{"compound": "junction between Ca0.5Sr0.5SnO3 and Pb0.5Sr0.5ZrO3 (substrate: NdScO3(001))", "method": "a dielectric-dependent hybrid + SOC", "valence band step from Pb0.5Sr0.5ZrO3 to Ca0.5Sr0.5SnO3 [eV]": -1.64, "calculated Eg(Sr0.5Ca0.5SnO3) [eV]": 4.56, "calculated Eg(Sr0.5Pb0.5ZrO3) [eV]": 4.09}
{"compound": "junction between β-Ga0.5Al1.5O3 and β-Ga1.5Al0.5O3 (substrate: β-Ga1.5Al0.5O3(010))", "method": "a dielectric-dependent hybrid + SOC", "remark": "this method failed a lab check: barrier for holes", "valence band step from β-Ga1.5Al0.5O3 to β-Ga0.5Al1.5O3 [eV]": -0.192}
{"compound": "β-Al0.25Ga1.75O3/β-AlGaO3 on β-Al0.25Ga1.75O3(010)", "method": "a dielectric-dependent hybrid + SOC", "remark": "this method failed a lab check: barrier for holes", "valence band step from β-AlGaO3 to β-Al0.25Ga1.75O3 [eV]": 0.0443}
{"compound": "junction between CdSe0.8125S0.1875 and In0.8125Ga0.1875P0.75Sb0.25 (substrate: GaSb(110))", "method": "HSE06 + SOC", "valence band step from In0.8125Ga0.1875P0.75Sb0.25 to CdSe0.8125S0.1875 [eV]": -0.984, "calculated Eg(CdS0.1875Se0.8125) [eV]": 1.44, "calculated Eg(In0.8125Ga0.1875P0.75Sb0.25) [eV]": 0.454}